Calculated properties

According to DFT-HSE06, interstitial Mo in zinc-blende GaSb (F-43m) (remark: an unsure finite-size correction; a lower state may be missing; this method missed its lab check on levels) has a zero-phonon line for electron capture in charge state +1 of 0.48 eV, a lattice reorganization energy λ (e⁻ capture, initial q = +1) of 0.10 eV, an average vibrational quantum for electron capture by a centre of charge +1 of 18 meV, a Huang–Rhys factor (lower bound) for electron capture in the +1 charge state of 5.6, a classical electron capture barrier for charge state +1 of 0.35 eV and a PL peak position for radiative electron capture by the +1 charge state of 0.37 eV.
At the r2SCAN with HSE06 band edges level, interstitial tantalum (Taᵢ) in HZO (HfZrO₄) (Cmmm, No. 65) (remark: a lower state may be missing; an unsure finite-size correction) shows a zero-phonon line energy E_ZPL for capture of a hole by the defect with charge +3 of 3.17 eV, a lattice relaxation energy for hole capture by the +3 charge state of 0.90 eV, a mean phonon energy of the q → q + 1 hole-capture transition with q = +3 of 66 meV, a Huang–Rhys factor S (lower bound, hole capture, q = +3) of 13.5, a classical barrier for nonradiative hole capture in charge state +3 of 1.44 eV and a spectral width of the emission at T = 300 K (h⁺ capture, initial q = +3) of 0.62 eV.
At the r2SCAN+rVV10 with HSE06 band edges level, substitutional tungsten on the indium site (W_In) in cubic indium phosphide (F4̄3m, No. 216) shows a zero-phonon line energy E_ZPL for capture of a hole by the defect with charge 0 of 1.15 eV, a lattice relaxation energy for hole capture by the 0 charge state of 0.10 eV and a spectral width of the emission at T = 300 K (h⁺ capture, initial q = 0) of 0.17 eV.
According to DFT-HSE06, substitutional palladium on the tin site (Pd_Sn) in tetragonal rutile tin dioxide has a zero-phonon line for electron capture in charge state +1 of 2.65 eV, a lattice reorganization energy λ (e⁻ capture, initial q = +1) of 0.77 eV, an average vibrational quantum for electron capture by a centre of charge +1 of 77 meV, a Huang–Rhys factor (lower bound) for electron capture in the +1 charge state of 9.9, a classical electron capture barrier for charge state +1 of 1.16 eV and a PL peak position for radiative electron capture by the +1 charge state of 1.89 eV.
At the DFT-HSE06 level, substitutional iridium on the carbon site (Ir_C) in 4H-silicon carbide (on the 2a site with 4 Si neighbours at a mean 1.89 Å) (remark: a charge may not be stable) shows a zero-phonon line energy E_ZPL for capture of a hole by the defect with charge 0 of 2.53 eV, a lattice relaxation energy for hole capture by the 0 charge state of 0.89 eV, a mean phonon energy of the q → q + 1 hole-capture transition with q = 0 of 49 meV, a classical barrier for nonradiative hole capture in charge state 0 of 0.76 eV, a PL band maximum ħω_max for radiative capture of a VBM hole in charge state 0 of 1.64 eV and a spectral width of the emission at T = 300 K (h⁺ capture, initial q = 0) of 0.57 eV.
At the r2SCAN with HSE06 band edges level, substitutional chlorine on the oxygen site (Cl_O) in zircon (ZrSiO₄) (remark: this method missed its lab check on levels) shows a zero-phonon line energy E_ZPL for capture of a hole by the defect with charge -1 of 4.70 eV, a lattice relaxation energy for hole capture by the -1 charge state of 1.59 eV, a mean phonon energy of the q → q + 1 hole-capture transition with q = -1 of 82 meV, a Huang–Rhys factor S (lower bound, hole capture, q = -1) of 19.4, a classical barrier for nonradiative hole capture in charge state -1 of 1.53 eV and a spectral width of the emission at T = 300 K (h⁺ capture, initial q = -1) of 0.89 eV.
At the r2SCAN+rVV10 with HSE06 band edges + a polaron self-interaction correction level, substitutional nitrogen on the selenium site (N_Se) in cristobalite-like germanium diselenide (I4̄2d, No. 122) (remark: this method missed its lab check on levels) shows a zero-phonon line for electron capture in charge state 0 of 1.82 eV, a lattice reorganization energy λ (e⁻ capture, initial q = 0) of 0.38 eV, an average vibrational quantum for electron capture by a centre of charge 0 of 34 meV, a Huang–Rhys factor (lower bound) for electron capture in the 0 charge state of 11.3, a classical electron capture barrier for charge state 0 of 1.35 eV and an emission bandwidth at 300 K for electron capture by a center of charge 0 of 0.35 eV.
According to r2SCAN with HSE06 band edges, substitutional vanadium on the zirconium site in m-zirconia (remark: this method missed its lab check on levels) has a zero-phonon line energy E_ZPL for capture of a hole by the defect with charge -1 of 2.76 eV, a lattice relaxation energy for hole capture by the -1 charge state of 0.84 eV, a mean phonon energy of the q → q + 1 hole-capture transition with q = -1 of 68 meV, a Huang–Rhys factor S (lower bound, hole capture, q = -1) of 12.4, a classical barrier for nonradiative hole capture in charge state -1 of 1.08 eV and a spectral width of the emission at T = 300 K (h⁺ capture, initial q = -1) of 0.61 eV.
According to r2SCAN+rVV10 with HSE06 band edges, interstitial C in 2H-WS2 (P63/mmc) (remark: a lower state may be missing) has a zero-phonon line for electron capture in charge state 0 of 0.94 eV, a lattice reorganization energy λ (e⁻ capture, initial q = 0) of 0.51 eV, an average vibrational quantum for electron capture by a centre of charge 0 of 24 meV, a Huang–Rhys factor (lower bound) for electron capture in the 0 charge state of 21.3, a classical electron capture barrier for charge state 0 of 0.09 eV and an emission bandwidth at 300 K for electron capture by a center of charge 0 of 0.39 eV.
At the r2SCAN with HSE06 band edges level, interstitial tungsten (Wᵢ) in trigonal yttrium oxyfluoride (remark: a lower state may be missing; an unsure finite-size correction) shows a zero-phonon line for electron capture in charge state +3 of 4.13 eV, a lattice reorganization energy λ (e⁻ capture, initial q = +3) of 0.80 eV, an average vibrational quantum for electron capture by a centre of charge +3 of 59 meV, a Huang–Rhys factor (lower bound) for electron capture in the +3 charge state of 13.5, a classical electron capture barrier for charge state +3 of 3.46 eV and an emission bandwidth at 300 K for electron capture by a center of charge +3 of 0.57 eV.
According to DFT-HSE06, P on N's site in ScAl7N8 (Cm) (an ordered alloy, on the 2a site with 4 Al neighbours at a mean 1.94 Å) has a zero-phonon line for electron capture in charge state +1 of 4.28 eV, a lattice reorganization energy λ (e⁻ capture, initial q = +1) of 0.89 eV, an average vibrational quantum for electron capture by a centre of charge +1 of 61 meV, a Huang–Rhys factor (lower bound) for electron capture in the +1 charge state of 14.8, a classical electron capture barrier for charge state +1 of 3.21 eV and a PL peak position for radiative electron capture by the +1 charge state of 3.39 eV.
At the r2SCAN+rVV10 with HSE06 band edges level, Be on Mo's site in 2H-MoS2 (P63/mmc) shows a zero-phonon line energy E_ZPL for capture of a hole by the defect with charge -2 of 1.01 eV, a lattice relaxation energy for hole capture by the -2 charge state of 0.06 eV and a spectral width of the emission at T = 300 K (h⁺ capture, initial q = -2) of 0.13 eV.
According to DD-RSH-CAM, substitutional beryllium on the silicon site (Be_Si) in α-silicon nitride (P31c, No. 159) (on the 6c site with 4 N neighbours at a mean 1.73 Å) has a zero-phonon line for electron capture in charge state -1 of 4.88 eV, a lattice reorganization energy λ (e⁻ capture, initial q = -1) of 1.02 eV, an average vibrational quantum for electron capture by a centre of charge -1 of 95 meV, a Huang–Rhys factor (lower bound) for electron capture in the -1 charge state of 10.8, a classical electron capture barrier for charge state -1 of 3.67 eV and a PL peak position for radiative electron capture by the -1 charge state of 3.87 eV.
At the r2SCAN with HSE06 band edges level, substitutional cobalt on the copper site (Co_Cu) in cuprite cuprous oxide (remark: this method missed its lab check on levels) shows a zero-phonon line for electron capture in charge state +1 of 1.24 eV, a lattice reorganization energy λ (e⁻ capture, initial q = +1) of 0.06 eV and an emission bandwidth at 300 K for electron capture by a center of charge +1 of 0.13 eV.
At the r2SCAN with HSE06 band edges level, As on Ta's site in ferroelectric LiTaO3 (R3c) shows a zero-phonon line energy E_ZPL for capture of a hole by the defect with charge -2 of 3.39 eV, a lattice relaxation energy for hole capture by the -2 charge state of 1.07 eV, a mean phonon energy of the q → q + 1 hole-capture transition with q = -2 of 81 meV, a Huang–Rhys factor S (lower bound, hole capture, q = -2) of 13.2, a classical barrier for nonradiative hole capture in charge state -2 of 1.26 eV and a spectral width of the emission at T = 300 K (h⁺ capture, initial q = -2) of 0.73 eV.
At the DFT-HSE06 level, interstitial iron (Feᵢ) in InAl₇N₈ (Cm, No. 8) (an ordered alloy) (remark: a lower state may be missing; this method missed its lab check on levels) shows a zero-phonon line energy E_ZPL for capture of a hole by the defect with charge 0 of 3.73 eV, a lattice relaxation energy for hole capture by the 0 charge state of 0.79 eV, a PL band maximum ħω_max for radiative capture of a VBM hole in charge state 0 of 2.94 eV and a spectral width of the emission at T = 300 K (h⁺ capture, initial q = 0) of 0.59 eV.
At the r2SCAN with HSE06 band edges level, substitutional tin on the magnesium site (Sn_Mg) in sellaite (magnesium fluoride) (remark: a charge may not be stable) shows a zero-phonon line for electron capture in charge state +1 of 4.98 eV, a lattice reorganization energy λ (e⁻ capture, initial q = +1) of 2.08 eV, an average vibrational quantum for electron capture by a centre of charge +1 of 62 meV, a Huang–Rhys factor (lower bound) for electron capture in the +1 charge state of 33.4, a classical electron capture barrier for charge state +1 of 1.01 eV and an emission bandwidth at 300 K for electron capture by a center of charge +1 of 0.93 eV.
According to r2SCAN with HSE06 band edges + a polaron self-interaction correction, substitutional silver on the zinc site (Ag_Zn) in wurtzite zinc oxide (remark: this method missed its lab check on levels) has a zero-phonon line for electron capture in charge state 0 of 1.11 eV, a lattice reorganization energy λ (e⁻ capture, initial q = 0) of 0.62 eV, an average vibrational quantum for electron capture by a centre of charge 0 of 56 meV, a Huang–Rhys factor (lower bound) for electron capture in the 0 charge state of 11.1 and a classical electron capture barrier for charge state 0 of 0.10 eV.
According to DD-RSH-CAM, interstitial gold (Auᵢ) in α-alumina (R3̄c, No. 167) (remark: a lower state may be missing; the carriers may be the host's own; the guest may have taken a host atom's site; this method missed its lab check on levels) has a zero-phonon line for electron capture in charge state +2 of 5.92 eV, a lattice reorganization energy λ (e⁻ capture, initial q = +2) of 1.75 eV, an average vibrational quantum for electron capture by a centre of charge +2 of 75 meV, a classical electron capture barrier for charge state +2 of 2.47 eV, a PL peak position for radiative electron capture by the +2 charge state of 4.17 eV and an emission bandwidth at 300 K for electron capture by a center of charge +2 of 0.90 eV.
According to r2SCAN+rVV10 with HSE06 band edges, interstitial molybdenum (Moᵢ) in h-boron nitride (remark: a lower state may be missing) has a zero-phonon line for electron capture in charge state +1 of 2.80 eV, a lattice reorganization energy λ (e⁻ capture, initial q = +1) of 0.28 eV, an average vibrational quantum for electron capture by a centre of charge +1 of 129 meV, a Huang–Rhys factor (lower bound) for electron capture in the +1 charge state of 2.2, a classical electron capture barrier for charge state +1 of 5.66 eV and an emission bandwidth at 300 K for electron capture by a center of charge +1 of 0.45 eV.
At the DD-RSH-CAM level, interstitial Ti in zinc-blende GaAs (F-43m) (remark: a lower state may be missing; this method missed its lab check on levels) shows a zero-phonon line for electron capture in charge state +2 of 0.87 eV, a lattice reorganization energy λ (e⁻ capture, initial q = +2) of 0.11 eV, an average vibrational quantum for electron capture by a centre of charge +2 of 26 meV, a Huang–Rhys factor (lower bound) for electron capture in the +2 charge state of 4.2, a classical electron capture barrier for charge state +2 of 1.32 eV and a PL peak position for radiative electron capture by the +2 charge state of 0.76 eV.
At the r2SCAN with HSE06 band edges level, substitutional nickel on the aluminum site (Ni_Al) in YAl₃N₄ (Cm, No. 8) (an ordered alloy, on the 2a site with 4 N neighbours at a mean 1.96 Å) (remark: this method missed its lab check on levels) shows a zero-phonon line for electron capture in charge state 0 of 2.19 eV, a lattice reorganization energy λ (e⁻ capture, initial q = 0) of 0.73 eV, an average vibrational quantum for electron capture by a centre of charge 0 of 63 meV, a classical electron capture barrier for charge state 0 of 0.73 eV and an emission bandwidth at 300 K for electron capture by a center of charge 0 of 0.55 eV.
According to DFT-HSE06, interstitial tantalum (Taᵢ) in anatase (titanium dioxide) (remark: a lower state may be missing; an unsure finite-size correction; a charge may not be stable; this method missed its lab check on levels) has a zero-phonon line energy E_ZPL for capture of a hole by the defect with charge +4 of 3.51 eV, a lattice relaxation energy for hole capture by the +4 charge state of 1.19 eV, a mean phonon energy of the q → q + 1 hole-capture transition with q = +4 of 77 meV, a Huang–Rhys factor S (lower bound, hole capture, q = +4) of 15.4, a classical barrier for nonradiative hole capture in charge state +4 of 1.13 eV and a PL band maximum ħω_max for radiative capture of a VBM hole in charge state +4 of 2.32 eV.
According to r2SCAN with HSE06 band edges, K on Si's site in zinc-blende GeSi (F-43m) (remark: not converged with the cell's size) has a zero-phonon line for electron capture in charge state +1 of 0.69 eV, a lattice reorganization energy λ (e⁻ capture, initial q = +1) of 0.09 eV, an average vibrational quantum for electron capture by a centre of charge +1 of 32 meV, a Huang–Rhys factor (lower bound) for electron capture in the +1 charge state of 2.9, a classical electron capture barrier for charge state +1 of 0.97 eV and an emission bandwidth at 300 K for electron capture by a center of charge +1 of 0.17 eV.
At the r2SCAN with HSE06 band edges level, Sb on Al's site in GaAl7N8 (Cm) (an ordered alloy, on the 4b site with 4 N neighbours at a mean 1.89 Å) (remark: an unsure finite-size correction) shows a zero-phonon line energy E_ZPL for capture of a hole by the defect with charge +1 of 3.04 eV, a lattice relaxation energy for hole capture by the +1 charge state of 0.97 eV, a mean phonon energy of the q → q + 1 hole-capture transition with q = +1 of 75 meV, a Huang–Rhys factor S (lower bound, hole capture, q = +1) of 12.9, a classical barrier for nonradiative hole capture in charge state +1 of 1.11 eV and a spectral width of the emission at T = 300 K (h⁺ capture, initial q = +1) of 0.67 eV.
According to DFT-HSE06, substitutional molybdenum on the cadmium site (Mo_Cd) in hexagonal cadmium sulfide has a zero-phonon line energy E_ZPL for capture of a hole by the defect with charge +1 of 1.31 eV, a lattice relaxation energy for hole capture by the +1 charge state of 0.56 eV, a mean phonon energy of the q → q + 1 hole-capture transition with q = +1 of 34 meV, a Huang–Rhys factor S (lower bound, hole capture, q = +1) of 16.3, a classical barrier for nonradiative hole capture in charge state +1 of 0.25 eV and a PL band maximum ħω_max for radiative capture of a VBM hole in charge state +1 of 0.75 eV.
At the r2SCAN with HSE06 band edges level, substitutional antimony on the silicon site (Sb_Si) in α-quartz silica (P3₂21, No. 154) (remark: this method missed its lab check on levels) shows a zero-phonon line energy E_ZPL for capture of a hole by the defect with charge -1 of 4.05 eV, a lattice relaxation energy for hole capture by the -1 charge state of 1.45 eV, a mean phonon energy of the q → q + 1 hole-capture transition with q = -1 of 74 meV and a spectral width of the emission at T = 300 K (h⁺ capture, initial q = -1) of 0.82 eV.
At the r2SCAN with HSE06 band edges level, Cl on N's site in Si2ON2 (Cmc21) shows a zero-phonon line for electron capture in charge state +2 of 3.42 eV, a lattice reorganization energy λ (e⁻ capture, initial q = +2) of 2.31 eV, an average vibrational quantum for electron capture by a centre of charge +2 of 31 meV, a Huang–Rhys factor (lower bound) for electron capture in the +2 charge state of 75.2, a classical electron capture barrier for charge state +2 of 0.13 eV and an emission bandwidth at 300 K for electron capture by a center of charge +2 of 0.86 eV.
According to r2SCAN with HSE06 band edges, interstitial ruthenium (Ruᵢ) in wurtzite beryllium oxide (P6₃mc, No. 186) (remark: a lower state may be missing; an unsure finite-size correction) has a zero-phonon line energy E_ZPL for capture of a hole by the defect with charge +1 of 5.37 eV, a lattice relaxation energy for hole capture by the +1 charge state of 1.66 eV, a mean phonon energy of the q → q + 1 hole-capture transition with q = +1 of 93 meV, a Huang–Rhys factor S (lower bound, hole capture, q = +1) of 17.9, a classical barrier for nonradiative hole capture in charge state +1 of 2.07 eV and a spectral width of the emission at T = 300 K (h⁺ capture, initial q = +1) of 0.95 eV.
According to DD-RSH-CAM, substitutional antimony on the selenium site (Sb_Se) in wurtzite cadmium selenide (P6₃mc, No. 186) (remark: this method missed its lab check on levels) has a zero-phonon line for electron capture in charge state 0 of 0.91 eV, a lattice reorganization energy λ (e⁻ capture, initial q = 0) of 0.40 eV, an average vibrational quantum for electron capture by a centre of charge 0 of 18 meV, a Huang–Rhys factor (lower bound) for electron capture in the 0 charge state of 22.9, a classical electron capture barrier for charge state 0 of 0.16 eV and a PL peak position for radiative electron capture by the 0 charge state of 0.50 eV.
According to r2SCAN with HSE06 band edges, a Bi-for-Al substitution in wurtzite AlN has a zero-phonon line for electron capture in charge state +1 of 2.95 eV, a lattice reorganization energy λ (e⁻ capture, initial q = +1) of 0.66 eV, an average vibrational quantum for electron capture by a centre of charge +1 of 84 meV, a Huang–Rhys factor (lower bound) for electron capture in the +1 charge state of 7.8, a classical electron capture barrier for charge state +1 of 2.01 eV and an emission bandwidth at 300 K for electron capture by a center of charge +1 of 0.57 eV.
According to r2SCAN with HSE06 band edges, interstitial phosphorus (Pᵢ) in cubic yttrium oxide (remark: a lower state may be missing) has a zero-phonon line energy E_ZPL for capture of a hole by the defect with charge -1 of 3.33 eV, a lattice relaxation energy for hole capture by the -1 charge state of 1.25 eV and a spectral width of the emission at T = 300 K (h⁺ capture, initial q = -1) of 0.68 eV.